{"compound": "adsorbate-free Co(0001)", "system": "surface Co atom (bonded to 9 Co, and to C and 2 Co of the adsorbate; 0.1 Å above the adsorbate-free surface's top heavy atom) beside the adsorbed product of the step CCTBA → CO* + C11H10Co2O5* (CCTBA dissociates at its Co-C bond), at a coverage of 1.19/nm²", "method": "r2SCAN ΔSCF on r2SCAN+rVV10 geometries", "remark": "its lab check passed, but had no case like this; the product may have lower forms; about the mean of a spin-split line", "Co 2p3/2 binding energy shift relative to the substrate peak [eV]": -0.03, "initial-state contribution to the Co 2p3/2 core-level shift relative to the substrate peak [eV]": 0.00, "final-state contribution to the Co 2p3/2 core-level shift relative to the substrate peak [eV]": -0.03}